Calculated properties

At the r2SCAN+D3(BJ) level, orthorhombic CrO3 (chromium oxide) (Ama2, orthorhombic) (+3% uniaxial deformation along [100], cell otherwise fixed) shows an E_strained − E_unstrained of 3.527 meV per atom and a uniaxial stress (tension positive) of 3.037 GPa.